The reaction Si-H* + MoO2Cl2 → Si-Cl* + MoHO2Cl (ligand's swap with surface hydrogen) on Si(100)-(2×1), with one H on each dimer atom (1.18 nm² cell) was studied in RPBE//r²SCAN+rVV10 (remark: not checked against measurements), where its adsorption energy before reaction (negative if bound) equals 0.42 eV, its net reaction energy including product desorption, from separated reactants to separated products equals 0.57 eV, its reaction energy excluding product desorption (separated reactants to adsorbed products) equals 0.92 eV and its energy needed to release the adsorbed product into the gas phase equals -0.34 eV.
The reaction O-H* + RuCpEt(CO)2 → O-Ru(C5H5)(CO)2* + C2H6 (first ligand exchange) on silanol-terminated SiO2(101) in the α-cristobalite structure, α_OH = 4.9 OH/nm² (single silanols only) (lateral cell area of 1.63 nm²) was studied in ωB97M-V//r²SCAN+rVV10 (remark: not checked against measurements), where its adsorption energy before reaction (negative if bound) equals -0.74 eV, its net reaction energy including product desorption, from separated reactants to separated products equals -0.82 eV, its best-site reaction energy including product desorption, from separated reactants to separated products (best of the sites found) equals -0.88 eV, its reaction energy excluding product desorption (separated reactants to adsorbed products) equals -1.06 eV and its energy needed to release the adsorbed product into the gas phase equals 0.24 eV.